formula & system & theory & remark & ΔVL on adsorption with respect to the adsorbate-free substrate [eV] \\
\hline
clean m-HfO$_2$($\bar{1}$11) & adsorbed product of the step WF5* → WF4* + F* (earlier: WF6 dissociates at its bond to F), adsorbed at an areal density of 0.76/nm² & r²SCAN on r²SCAN+rVV10 geometries & the product may have lower forms & 0.69 \\
Si$_{0.5}$Ge$_{0.5}$(100) with Si–OH and Ge–H on every dimer, alternating sides along the dimer row & intact adsorbed BF3, adsorbed at an areal density of 0.82/nm² & r²SCAN on r²SCAN+rVV10 geometries & one random arrangement of the alloy & 0.56 \\